[r2SCAN] interstitial H near the interface of amorphous Al2O3 on amorphous SiO2, 5.1 Å into the amorphous SiO2 from interface 1, bonded to 1 O at charge +1, bonded to 1 Si at charge -1 (remark: one site in one model; shallow levels aren't counted; its depth differs with its charge): thermodynamically stable charge state with EF at the valence band maximum of amorphous Al₂O₃ = 1 e, most stable charge state when EF lies at the CBM of a-Al₂O₃ = -1 e